TiPd5Al4 in P4/mmm by r²SCAN => shear modulus 57.9 GPa, Young's modulus 156 GPa, Poisson ratio 0.35, density 7.88 g/cm³, hydrostatic bulk modulus 169 GPa, universal anisotropy index 1.4
monoclinic I8Na2Pb3 in No. 12 by r2SCAN+rVV10 => field gradient Vzz (Na) 0.22 ×10²¹ V/m², field gradient's asymmetry (Na) 0.13, quadrupole coupling size (Na) 0.562 MHz, highest NQR line (Na) 0.282 MHz
monoclinic Na3S4U in No. 13 by r2SCAN shifted to the HSE06 gap => refractive index at 589 nm (along a) 2.24, refractive index at 589 nm (along b) 2.37, refractive index at 589 nm (perpendicular to the ab plane) 2.42
Ta2V4C3P3 in C2/c by r²SCAN => reflectance (450 nm) 47 %, reflectance (550 nm) 51 %, reflectance (633 nm) 52 %, reflectance (650 nm) 53 %